DFT results

formula & space group & system & theory & remark & result & observed \\
\hline
scheelite-type ZrGeO4 & - & applied [100]–[001] shear of +4.5% & r2SCAN & - & ΔE vs. the undeformed cell 5.316 meV atom⁻¹; shear stress σs 3.573 GPa & - \\
KMgPO4 & P21/c & - & PBEsol & - & lowest optical phonon frequency at Γ (imaginary shown as negative) 41.77 cm⁻¹; mean clamped-ion dielectric constant 2.382; zero-frequency electronic refractive index (directional average) 1.543 & - \\
Zr6ZnSb2 & P-62m & at 3 GPa & PBEsol & - & mean atomic volume 20.8 Å3/atom & - \\
Y3ZnGa2 & I4/mmm & +3% biaxial strain in the (001) plane & vdW-DF-cx & - & average DOS within approximately ±0.4 eV of the Fermi level 0.642 states/eV per atom & - \\
antifluorite Mg2Ge & - & [001] axis strained uniaxially by +2% & MN12-SX & - & calculated direct gap Eg,dir 1.056 eV; median of the optical transition energies 2.671 eV & unstrained Mg2Ge (antifluorite, Fm-3m): smallest direct gap = 1.64 eV (E0 transition at k = 0, tentative assignment, electroreflectance) \\
CuAg3Zn2Si2S8 & P1, no. 1 & [010] axis strained uniaxially by +1% & HSE06 & - & calculated electronic band gap 2.55 eV & - \\
1T-VTe2 & - & non-spin-polarized & r2SCAN+D3(BJ) & - & average DOS within approximately ±0.4 eV of the Fermi level 0.733 states/eV per atom; ΔE with respect to the FM-initialized state 229.6 meV per V atom & - \\
LaZn2In & Pmma & - & PBEsol & - & average DOS within approximately ±0.2 eV of the Fermi level 0.370 states/eV per atom; ΔE relative to Cmcm 31.03 meV atom⁻¹ & - \\
Sr3Cd2Sn2 intermetallic & Immm, no. 71 & - & PET-MAD-S 1.6 (machine-learned potential) & - & mean atomic volume 33.1 Å3/atom & - \\
C6H11AuCl2S3 & P212121 & +1% uniaxial strain along [001] & BEEF-vdW & - & electron effective mass m* 2.79 m₀ & - \\
β-Li3TaO4 & C2/c, no. 15 & [100] axis strained uniaxially by -2% & r2SCAN & doubtful & hole effective mass mh* harmonically averaged over directions 1.873 m₀ & - \\
aluminum gold oxide (AlAu3O6) & P-1, no. 2 & - & PBEsol & doubtful: it relaxed to a cell whose proportions differ from the given one's by over 8% & bulk modulus B0 140 GPa & - \\
C4H10O & P1 & at 6 GPa & rVV10 & - & longest C–X distance (X = first-shell neighbor) 1.101 Å; (V − V0)/V0 -19.92 % & - \\
GeMn2F6 & P-31m, no. 162 & - & r2SCAN & - & calculated electronic band gap 2.84 eV & - \\
C2N4O4S3 & C2/c, no. 15 & at a pressure of 3 GPa & rVV10 & doubtful & electron effective mass m* 2.40 m₀ & - \\
zirconium platinum sulfide (ZrPt2S6) & C2/m, no. 12 & [010] axis strained uniaxially by -1% & HSE06+D3 & - & longest S–X distance (X = first-shell neighbor) 2.564 Å; average transverse strain 0.299 % & - \\
Au5Ag4Sb & P3m1 & - & r2SCAN & - & mean atomic volume 20.5 Å3/atom & - \\
Ru4CuGa5 intermetallic & P4/mmm, no. 123 & - & HSE06 & - & bulk modulus B0 190 GPa & - \\
tin vanadium sulfide (SnV2S6) & C2/m, no. 12 & ferromagnetic configuration & r2SCAN+D3(BJ) & - & lattice constant a 11.79 Å; cell length b 3.390 Å; c 9.891 Å; density 3.874 g/cm³; average nearest-neighbor distance 2.383 Å; β (conventional cell) 116.4 ° & - \\
In3GaBSb5 & R3m, no. 160 & [0001] axis strained uniaxially by -3% & HSE06 & - & calculated electronic band gap 0.00 eV & - \\
Pb3SiC6 & R3m, no. 160 & - & HSE06 & - & average DOS within approximately ±0.2 eV of the Fermi level 0.206 states/eV per atom & - \\
WPt2Co intermetallic & Cmcm, no. 63 & - & HSE06 & - & average DOS within approximately ±0.2 eV of the Fermi level 0.412 states/eV per atom; degree of spin polarisation around EF -4.24 %; largest atomic spin magnetic moment 2.300 μB & - \\
K2H2Te & C2/c, no. 15 & - & AM05 & without LO-TO splitting & top zone-centre optical mode 3912 cm⁻¹ & - \\
BaNi2Zn3 intermetallic & Cmcm, no. 63 & applied [001]–[010] shear of +3.38% & PET-OMat-S (machine-learned potential) & - & ΔE vs. the undeformed cell 2.788 meV atom⁻¹; shear stress σs 1.438 GPa & - \\
RuMn2Al3 intermetallic & P4/mmm, no. 123 & - & PBEsol & without LO-TO splitting & top zone-centre optical mode 352 cm⁻¹ & - \\
barium magnesium copper phosphide (BaMgCu2P2) & P-3m1, no. 164 & -3% biaxial strain parallel to (10-10) & SevenNet-0 (machine-learned potential) & - & ΔE vs. the undeformed cell 9.113 meV atom⁻¹; mean in-plane normal stress in the tension-positive convention -2.428 GPa & - \\
C6H14As4O4Te2 & P-1 & - & HSE06+D3(BJ) & - & calculated electronic band gap 1.27 eV & - \\
Mn2Au3 intermetallic & I4/mmm, no. 139 & - & WC & - & average DOS within approximately ±0.2 eV of the Fermi level 0.442 states/eV per atom; degree of spin polarisation around EF -27.17 %; largest atomic spin magnetic moment 3.904 μB & - \\
potassium lithium tantalum oxide (KLi3Ta4O12) & Im-3, no. 204 & - & LDA & doubtful: it includes the strain energy of another functional's geometry & enthalpy of formation -3.05 eV per atom & - \\
FeAu2In & Pmmm & +3% uniaxial strain along [100] & PBEsol & - & lattice constant a 4.112 Å; cell length b 3.969 Å; c 4.089 Å; density 14.05 g/cm³; average nearest-neighbor distance 2.849 Å; shortest Au–neighbor distance in the first coordination shell 2.849 Å & - \\
vanadium gold arsenide (VAu5As) & P4/mmm, no. 123 & in the unit cell of VPd5As & PBEsol+DMFT & - & largest long-lived d-shell local moment in the paramagnetic state 2.931 μB; maximum equal-time d-shell moment 3.218 μB & - \\
MnAl12 intermetallic & Im-3, no. 204 & at a pressure of 5 GPa & LAK & - & average DOS within approximately ±0.4 eV of the Fermi level 0.235 states/eV per atom & - \\